Computed values

SevenNet-0 (machine-learned potential) gives tetragonal Sr2PbNbO6 (P4/mmm, no. 123) (remark: without LO-TO splitting) a highest optical phonon frequency at Γ of 663 cm^-1.
PET-MAD-S 1.6 (machine-learned potential) gives monoclinic Zn2GeSiN4 (Pc, no. 7) (remark: without LO-TO splitting) a highest optical phonon frequency at Γ of 861 cm^-1.